compound & system & theory & remark & zinc-67 quadrupolar coupling C_Q [MHz] \\
\hline
a-InGaZnO4 cooled at a rate of 270 × 10¹² K/s & Zn atom (bonded to 4 O; 3.94 Å from the defect) at interstitial H (charge -1; as H on metal; nearest metals Zn at 1.6 Å, In at 1.8 Å, Ga at 2.5 Å, Zn at 3.0 Å and In at 3.2 Å) & LAK on r²SCAN geometries & such values missed their lab check; a learned potential made the glass; usually not the lowest form at this charge & 23.8 \\